(110) surface of molybdenum with a 2×1 superstructure of oxygen in threefold hollows at half-monolayer coverage, surface Mo atom (bonded to O and 10 Mo, and to N of the adsorbate; 0.9 Å below the adsorbate-free surface's top heavy atom) beside intact adsorbed HfCp(NMe2)3, adsorbed at an areal density of 0.89/nm² | PBEsol ΔSCF on r²SCAN+rVV10 geometries (remark: its lab check passed, but had no case like this; at best metastable, as a reacted form is lower) | BE(Mo 3d5/2) relative to the Fermi edge with single-line experimental calibration: 228.09 eV | Mo 3d5/2 binding energy shift relative to the substrate peak: 0.19 eV